Calculated properties

tetragonal Y$_8$Ca (I4/mmm, No. 139) | GGA-PBEsol | volume 31.6 Å³ per atom
hexagonal AlYCO (P6$_3$mc, No. 186), carbon-site arsenic, 1 out of 8 | HSE | substitution energy 0.51 eV